Simulation summary

With SCAN+rVV10, we obtain for neutral antisite S on the Se sublattice (site 3 of 3) in CdS3Se3Zn5 (space group Cm) (36 atoms per supercell) a calculated maximum gap around the Fermi energy of 1.817 eV and a calculated energy gap between occupied and unoccupied states of 1.817 eV.
With r2SCAN+SOC, we obtain for Au at the Hf position in dihafnium sulfide (space group P6_3/mmc) (1 of 16 replaced) a substitution energy of 1.14 eV.
Calculations on neutral antisite Fe on the Ge sublattice in FeGe3Mn4 (space group P-31m) (32 atoms per supercell) with GGA-PBEsol yield a DOS within ~0.4 eV of E_F of 0.784 states/eV per atom, a spin polarization near the Fermi level of -20.27 %, a net spin magnetic moment per cell of 52.48 μ_B and a largest on-site spin moment of 3.134 μ_B.
With HSE03, we obtain for Zn at the Al position in A15 AlMo3 (1 of 8 replaced) a DOS within ~0.4 eV of E_F of 0.362 states/eV per atom.
Calculations on BaCuNiO5Y (space group P4mm) with PBEsol+DMFT yield a largest persistent d-electron local moment in the paramagnet of 1.029 μ_B and a largest instantaneous d-shell magnetic moment of 1.530 μ_B.
Calculations on Ba2F6Ni (space group P-3m1) with PET-OMat-S (machine-learned potential) (remark: without LO-TO splitting) yield a highest phonon wavenumber at q = 0 (without LO–TO splitting) of 432 cm⁻¹.
Calculations on the (110) Ag2BaSe2SiTe2 surface (space group Fmm2) (10.9 Å thick film) with rMS-RPBEl (remark: doubtful: it includes the strain energy of another functional's geometry) yield a surface energy γ of 0.07 J m⁻².
With r²SCAN, we obtain for the (010) surface of Ge4S2SeTe (space group P21/m) (3.9 Å film) a valence band maximum below the vacuum level of 4.97 eV.
Calculations on the (010) CuLaNiY surface (space group Amm2) (7.5 Å thick film) with r²SCAN yield a workfunction of 3.00 eV.
With PET-OMat-S (machine-learned potential), we obtain for a neutral Ba vacancy in BaMg2Sb2 (space group I4/mmm) (45-atom supercell, elemental reference states) a defect formation enthalpy ΔH_f of 2.95 eV.
Calculations on YZnNiGe2 (space group I-4m2) with SevenNet-l3i5 (machine-learned potential) (remark: without LO-TO splitting) yield a highest phonon wavenumber at q = 0 (without LO–TO splitting) of 243 cm⁻¹.
Calculations on Au4Cr (space group I4/m) with r²SCAN yield a lattice constant a of 6.497 Å, a c-axis length of 4.067 Å, a D_calc of 16.25 g/cm3, a mean NN distance of 2.867 Å and an average distance between Cr and its 12 nearest neighbours of 2.888 Å.